First-principles data

GdZn2Al2 [I4/mmm]
functional: GGA-PBEsol
transverse acoustic velocity v$_T$ in polycrystalline form: 2.955 km s⁻¹
Debye temperature Θ$_D$ from the average sound velocity: 371.8 K

Li3Nb2VCo3Al3 [Imm2]
functional: revPBE0
transverse acoustic velocity v$_T$ in polycrystalline form: 4.166 km s⁻¹
Debye temperature Θ$_D$ from the average sound velocity: 592.6 K

ordered Ta$_{0.75}$Nb$_{0.25}$Cr$_2$ [P-4m2]
functional: PET-OMat-S (machine-learned potential)
transverse acoustic velocity v$_T$ in polycrystalline form: 2.600 km s⁻¹
Debye temperature Θ$_D$ from the average sound velocity: 362.8 K

Hf5ZrGa3N3 [Cm]
functional: PET-OMAD-S (machine-learned potential)
transverse acoustic velocity v$_T$ in polycrystalline form: 2.701 km s⁻¹
Debye temperature Θ$_D$ from the average sound velocity: 360.3 K

CsAg2Br3 [Immm]
functional: GGA-PBEsol
transverse acoustic velocity v$_T$ in polycrystalline form: 1.201 km s⁻¹
Debye temperature Θ$_D$ from the average sound velocity: 128.6 K

Cr$_6$PdPtN$_2$ [Fm-3m]
functional: GGA-PBEsol
transverse acoustic velocity v$_T$ in polycrystalline form: 4.086 km s⁻¹
Debye temperature Θ$_D$ from the average sound velocity: 611.0 K

SrPtAs$_2$O$_8$ [C2/m]
functional: GGA-PBEsol
transverse acoustic velocity v$_T$ in polycrystalline form: 2.410 km s⁻¹
Debye temperature Θ$_D$ from the average sound velocity: 334.8 K

Lu$_3$Cu$_2$AgO$_6$ [C2/m]
functional: SevenNet-0 (machine-learned potential)
transverse acoustic velocity v$_T$ in polycrystalline form: 1.868 km s⁻¹
Debye temperature Θ$_D$ from the average sound velocity: 254.6 K